Within DFT-PBEsol, CdZnAsI(11-20) (R3m, no. 160) (8.9-Å-thick slab) is found to have a computed smallest valence-to-conduction band gap at the same k-point of 1.337 eV.
Within DFT-PBEsol, ThB6(311) (Pm-3m, no. 221) (4.9-Å-thick slab) is found to have a surface energy per unit area of 2.46 J m-2.
Within DFT-r2SCAN, HfSiO4(100) (P-421m, no. 113) (6.7-Å-thick slab) is found to have an IP of 8.16 eV.
Within MACE-MPA-0 (machine-learned potential), BaPb3Ti4O12 (I4mm) is found to have an alloy formation enthalpy from the P4mm parent compounds PbTiO3 and BaTiO3 of 0.348 meV atom⁻¹.
TaNb2N3 (P-6m2) was studied in PET-OMat-S (machine-learned potential), where its atomic volume equals 11.1 Å³/atom.
Within DFT-PBE, ordered NiGe0.5Si0.5(100) (Pmn21, no. 31) (6.7-Å-thick slab) is found to have a work function of 4.74 eV.
Experimentally, bulk MgSe (zincblende, F-43m) has a band gap of 4.0 eV. Within HSE06@PBE, the (11-20) surface of wurtzite MgSe (P63mc) (6.3 Å film) is found to have a computed band gap of 3.71 eV.
Within SevenNet-0 (machine-learned potential), CaZrSb2 (R-3m, no. 166) is found to have a ΔEf of -0.85 eV/atom.
Within HSE06@PBE, the (11-20) surface of Al2CS (R3m) (3.5 Å film) is found to have an IP of 5.44 eV.
A substitutional zirconium impurity at the lithium site (Zr_Li) in LiMg7 (P-6m2, no. 187) (dopant: Zr, 11.1%) was studied in DFT-r2SCAN, where its density of states N(E) averaged over approximately EF ± 0.4 eV equals 0.374 states/eV per atom.
The (010) surface of Pt2GeSi (P21/m) (3.7 Å film) was studied in RPBE, where its work function equals 4.66 eV.
Within DFT-PBE, ordered W0.5Mo0.5(010) (Cmmm, no. 65) (9.0-Å-thick slab) is found to have a work function of 4.76 eV.
ordered CuBr0.5Cl0.5 (P-4m2, no. 115) was studied in HSEsol (remark: doubtful: it includes the strain energy of another functional's geometry), where its alloy formation enthalpy from the F-43m parent compounds CuCl and CuBr equals 4.451 meV atom⁻¹.
Within DFT-PBE, a neutral Si-on-Ge antisite (site 1 of 3) in Si2CGe (P3m1) (36-atom cell) is found to have a density of states N(E) averaged over approximately EF ± 0.4 eV of 0.190 states/eV per atom.
In the lab, MnCo2Si (Fm-3m) shows an ordered moment of 3.57 μB (Heusler, for Mn). Within DFT-PBE, full-Heusler MnCo2Si is found to have a density of states N(E) averaged over approximately EF ± 0.4 eV of 0.354 states/eV per atom, a spin polarization ratio near the Fermi energy of 66.72 % and a maximum spin magnetic moment on a single atom of 2.851 μ_B.
Within DFT-PBE, Ta6CN2 (P-31m, no. 162) is found to have a density of states N(E) averaged over approximately EF ± 0.4 eV of 0.330 states/eV per atom.